Computed values

* Si: silicon with 1 B added and 3 Si removed, in charge state −2, structure cf3349: PBEsol E − E_initial 0.04 eV
* HfO2: polar orthorhombic HfO2 with 1 O, 1 Si, 1 Y and 1 H added, and 2 Hf removed, in charge state −2, structure 337a22: PBEsol E − E_initial -0.21 eV